We ran PBEsol on the band of the antisymmetric Si-N stretch of NH bonded to two Si (one mode per cell) at the reacting site after the step N-H* + Hf(NMe2)4 → N-Hf(NMe2)3* + HNMe2 on β-Si3N4(0001) with 6.0 NH2 and 6.0 NH per nm² (1.5 nm² cell) (remark: not checked against measurements; the product may have lower forms; rough, from few k-points) and found that its I_IR per cell (in-plane, x + y) is 180 km/mol.
We ran PBEsol on the band of the Si-N stretch of NH bonded to Mo and Si (mixed with the Mo-N stretch of NH bonded to Mo and Si; the lower in wavenumber of 2 such; one mode per cell) at the reacting site after the step N-H* + MoO2Cl2 → N-MoO2Cl* + HCl on (2×1)-reconstructed Si(100) surface with each dimer capped by one NH2 and one H and all NH2 on the same side of the row (cell covering 1.2 square nanometres) (remark: not checked against measurements; the product may have lower forms) and found that its IR intensity per cell with the field normal to the surface is 0.0 km/mol.
We ran PBEsol on the band of the umbrella of CH3 bonded to C (6 modes per cell) at the reacting site after the step O-H* + Hf(OiPr)4 → O-Hf(OiPr)3* + iPrOH on hydroxylated α-cristobalite SiO2(101) (single silanols, 4.9 OH/nm²) (cell covering 1.6 square nanometres) (remark: not checked against measurements; another conformer than in r2SCAN+rVV10; the product may have lower forms; rough, from few k-points) and found that its I_IR per cell (in-plane, x + y) is 140 km/mol.
When the band of the Al-O stretch of OH bonded to Al and Zn (mixed with the Al-O stretch of OH bonded to Al and In; one mode per cell) at the reacting site after the step O-AlCl2* + H2O → O-AlCl(OH)* + HCl (earlier: AlCl3 monomer binds at O-H and loses Cl as HCl) on a-InGaZnO4 with 6.9 surface OH sites per nm² (cell covering 1.2 square nanometres) is calculated with PBEsol (remark: not checked against measurements; one small patch, and a learned potential made the glass; the product may have lower forms), the IR intensity per cell with the field normal to the surface is 19 km/mol.